Calculated properties

## Nb2Rh2GaSb (I-42d), (110) surface, ending in Nb2Rh2GaSb over Nb2Rh2GaSb, from the bulk band edges
r2SCAN results
ionization potential (IP): 4.40 eV

## Ba7Al13 (P-3m1), (10-10) surface, ending in Ba3Al over 2 Al
r2SCAN results
vacuum work function: 2.12 eV

## palladium thiophosphate (Pd<sub>3</sub>P<sub>2</sub>S<sub>8</sub>) (P-3m1), (0001)-oriented surface, top layer S, then P
r²SCAN+rVV10 results
surface energy σ: 0.20 J m⁻²

## kesterite CZTSe, antisite tin on the zinc sublattice
HSE06 results
remark: further charges may be stable
charge-state transition level (+1/+2) referenced to the VBM: 0.56 eV
charge-state transition level (+1/+2) under the CBM: 0.43 eV

## w-aluminum nitride, complex formed by a lithium dopant on an aluminum site and a zinc dopant on an aluminum site
PBE0 results
association energy (Li<sub>Al</sub> (q = +1) + Zn<sub>Al</sub> (q = 0) -> (Li<sub>Al</sub>-Zn<sub>Al</sub>) (q = +1), positive means attraction): 0.17 eV
association energy (Li<sub>Al</sub> (q = 0) + Zn<sub>Al</sub> (q = 0) -> (Li<sub>Al</sub>-Zn<sub>Al</sub>) (q = 0), positive means attraction): 0.34 eV
association energy (Li<sub>Al</sub> (q = 0) + Zn<sub>Al</sub> (q = -1) -> (Li<sub>Al</sub>-Zn<sub>Al</sub>) (q = -1), positive means attraction): 0.32 eV
association energy (Li<sub>Al</sub> (q = -1) + Zn<sub>Al</sub> (q = -1) -> (Li<sub>Al</sub>-Zn<sub>Al</sub>) (q = -2), positive means attraction): -0.25 eV
association energy (Li<sub>Al</sub> (q = -2) + Zn<sub>Al</sub> (q = -1) -> (Li<sub>Al</sub>-Zn<sub>Al</sub>) (q = -3), positive means attraction): -1.17 eV

## diamond (carbon), interstitial manganese
HSE06 results
ZPL energy for electron capture by the +1 charge state: 3.43 eV
lattice relaxation energy for electron capture by the +1 charge state: 0.42 eV
avg. phonon energy (e⁻ capture at q = +1): 48 meV
Huang–Rhys factor (lower bound) for electron capture in the +1 charge state: 8.7
classical nonradiative multiphonon (NMP) barrier for electron capture in charge state +1: 5.40 eV
emission peak energy for radiative electron capture in charge state +1: 3.01 eV

## SnGa<sub>4</sub>Sb<sub>2</sub>Se (I-42m), (001)-oriented surface, top layer a half-occupied layer of Sb, then 2 Ga, from the bulk band edges
HSE06 results
ionization potential (IP): 4.88 eV

## Y3Cu3Sb4 (I-43d), (110) surface, ending in half a plane of Sb over YCu, from the bulk band edges
HSE06 results
ionization potential (IP): 4.93 eV